DFT results

formula; symmetry; case; theory; remark; result
C10H22N2O4Zn; C2/c; -; r2SCAN+SOC; -; "valence-band spin splitting 0.00 meV; k-linear spin-splitting coefficient of the valence band 0.00 eV Å; CB spin splitting 0.00 meV; spin-splitting coefficient α_CB 0.00 eV Å"
MgTiRuIr; F-43m, cubic; 193Ir nuclear gamma resonance (NGR) spectrum; r²SCAN; -; "chemical isomer shift of Ir relative to iridium metal 0.91 mm/s; Ir quadrupole splitting 0.00 mm/s"
HfRu6P4; P-6m2, hexagonal; -; r²SCAN; -; "plasma frequency 2.85 eV; Fermi velocity v_F (rms) 3.26 ×10⁵ m/s; ρλ 21.9 ×10⁻¹⁶ Ω m²; smallest intraband plasma frequency 2.16 eV; maximum plasma frequency 3.87 eV; resistivity scaling figure of merit ρλ for the best axis 12.5 ×10⁻¹⁶ Ω m²"
NbNiRuZn; I-4m2, tetragonal; -; r²SCAN; -; N(E_F) 0.37 per eV per atom
HgAs2O6; P-31m, trigonal; -; r²SCAN; -; "elastic tensor component C11 320 GPa; elastic tensor component C12 151 GPa; elastic tensor component C13 79.1 GPa; elastic tensor component C33 165 GPa; elastic tensor component C44 17.4 GPa; elastic tensor component C15 -0.4 GPa"
Hf4SnC2Sb; P-6m2, hexagonal; -; r²SCAN; -; "unscreened Drude plasma frequency ħω_p 4.87 eV; lowest of the three principal unscreened plasma energies 2.81 eV; lowest-energy plasmon 18.87 eV; −ε_1/ε_2 at 633 nm 0.13; solar absorptance at zero transmittance 43 %; T_lum (film thickness 10 nm) 34 %"
CsPdH; Cmcm, orthorhombic; -; r2SCAN+rVV10; -; bulk modulus B_0 21 GPa
La3AlS6; Cmc2_1, orthorhombic; -; r2SCAN+rVV10; -; "elastic tensor component C11 106 GPa; elastic tensor component C12 42.3 GPa; elastic tensor component C13 46.5 GPa; elastic tensor component C22 97.2 GPa; elastic tensor component C23 40.5 GPa; elastic tensor component C33 118 GPa"
Ta3Be2; P4/mbm, tetragonal; -; r²SCAN; -; "plasma frequency 4.78 eV; Fermi velocity v_F (rms) 4.19 ×10⁵ m/s; ρλ 9.56 ×10⁻¹⁶ Ω m²; smallest intraband plasma frequency 4.20 eV; maximum plasma frequency 5.78 eV; resistivity scaling figure of merit ρλ for the best axis 6.91 ×10⁻¹⁶ Ω m²"
NiPd2Zn3; P4/mmm; -; r²SCAN; -; "interband imaginary permittivity ε″ at 0.5 eV 35; interband imaginary permittivity ε″ at 0.75 eV 22; interband imaginary permittivity ε″ at 1 eV 16; interband imaginary permittivity ε″ at 1.25 eV 15; interband imaginary permittivity ε″ at 1.5 eV 15; interband imaginary permittivity ε″ at 2 eV 11"
Y3Ir2Ga; P4/mmm, tetragonal; -; r²SCAN; metallic, and in good metals electrons carry most of the heat; "bulk/shear modulus ratio 3.55; longitudinal speed of sound 3.90 km/s; transverse speed of sound 1.76 km/s; Debye velocity 1.99 km/s; θ_D 215 K; κ_min 0.54 W/mK"
Hf2MoCo; P4/mmm, tetragonal; -; r²SCAN; -; average volume per atom 17 Å³ per atom
MgGaGe; R-3m, rhombohedral; -; r²SCAN; -; resistivity × MFP, worst axis 38.3 ×10⁻¹⁶ Ω m²
Sc5Rh6In; Immm, orthorhombic; -; r²SCAN; -; N(E_F) 0.22 per eV per atom
LaMn3Sc4O12; Im-3, cubic; -; r2SCAN+U; -; "electron density-of-states effective mass 9.3 mₑ; effective density of states in the conduction band at 300 K 7.1e+20 per cm³; CB1–CB2 separation within the CBM spin channel 0.00 eV; effective mass of a hole (m*_h) 2.4 mₑ; m_h* (DOS) 8.2 mₑ; effective valence band density of states (300 K) 5.9e+20 per cm³"
CoGaCrO4; P4_122, tetragonal; -; r2SCAN+U; -; "average Bader charge of Co 1.37 e; average Bader charge of Ga 1.98 e; average Bader charge of Cr 1.86 e; average Bader charge of O -1.30 e"
La2CeBr6; C2/m, monoclinic; -; r2SCAN+rVV10; -; "intralayer hole effective mass 6.0 mₑ; m_h* (DOS) 8.0 mₑ; effective valence band density of states (300 K) 5.7e+20 per cm³; separation of the two highest valence bands in the VBM spin channel 0.03 eV"
TlCr2SnO8; C2/m, monoclinic; 119Sn nuclear gamma resonance (NGR) spectrum; r²SCAN; -; "δ(Sn) relative to CaSnO3 or SnO2 0.17 mm/s; Sn quadrupole splitting -0.13 mm/s; electric field gradient (EFG) V_zz at tin nuclei 1.57 ×10²¹ V/m²; (V_xx − V_yy)/V_zz at the Sn site 0.21"
Ba5As2PO; Cmc2_1, orthorhombic; -; r2SCAN+rVV10; -; separation of the two highest valence bands in the VBM spin channel 0.01 eV
Ca2Pd3Al9; Cmcm; -; r²SCAN; -; "interband imaginary permittivity ε″ at 0.5 eV 33; interband imaginary permittivity ε″ at 0.75 eV 19; interband imaginary permittivity ε″ at 1 eV 15; interband imaginary permittivity ε″ at 1.25 eV 20; interband imaginary permittivity ε″ at 1.5 eV 27; interband imaginary permittivity ε″ at 2 eV 33"
Rb2CuCl2F2; Immm; -; r²SCAN; -; "electron density-of-states effective mass 6.3 mₑ; effective density of states in the conduction band at 300 K 3.9e+20 per cm³; CB1–CB2 separation within the CBM spin channel 3.97 eV; effective mass of a hole (m*_h) 2.4 mₑ; m_h* (DOS) 5.2 mₑ; effective valence band density of states (300 K) 3e+20 per cm³"
SrMg2In3; P63/mmc; -; r²SCAN; -; "reflectance at 450 nm 76 %; reflectance at 550 nm 77 %; reflectance at 633 nm 78 %; reflectance at 650 nm 78 %"
Ba2Au5In3; Ibam, orthorhombic; -; r²SCAN; -; "nearest-neighbour bond length d(Au–In) 2.74 Å; nearest-neighbour bond length d(Ba–Au) 3.40 Å"
Ca3Si2N2; P2_1/m, monoclinic; -; r²SCAN; -; "elastic tensor component C44 39.1 GPa; elastic tensor component C55 42.9 GPa; elastic tensor component C66 28.4 GPa; elastic tensor component C15 -3.7 GPa; elastic tensor component C25 -1.3 GPa; elastic tensor component C35 -3.1 GPa"
AuInAl; P4/nmm, tetragonal; -; r²SCAN; -; "interband imaginary permittivity ε″ at 3 eV 18; interband imaginary permittivity ε″ at 5 eV 4.5"
TiPt2Zn; I4/mmm, tetragonal; -; r²SCAN; -; "average Bader volume of Ti 9.1 Å³; average Bader volume of Pt 19.2 Å³; average Bader volume of Zn 11.1 Å³"
Yb4Ru7Sb6; Im-3m, cubic; -; r²SCAN; -; bulk modulus B_0 136 GPa
Ti2Pd8P; Immm; -; r²SCAN; -; "interband imaginary permittivity ε″ at 0.5 eV 27; interband imaginary permittivity ε″ at 0.75 eV 26; interband imaginary permittivity ε″ at 1 eV 29; interband imaginary permittivity ε″ at 1.25 eV 25; interband imaginary permittivity ε″ at 1.5 eV 32; interband imaginary permittivity ε″ at 2 eV 31"
Tb7FeI12; R-3; -; r2SCAN+rVV10; -; "average Bader charge of Tb 1.54 e; average Bader charge of Fe -2.49 e; average Bader charge of I -0.69 e"
Ta2PtTe7; C2/m, monoclinic; -; r2SCAN+rVV10; -; formation energy from the elements -0.4 eV/atom
ordered CaSe0.5S0.5; R-3m, rhombohedral; -; HSE06; -; theoretical bandgap 3.1 eV
Sr3In9Sn2; Immm, orthorhombic; -; r²SCAN; -; formation energy from the elements -0.4 eV/atom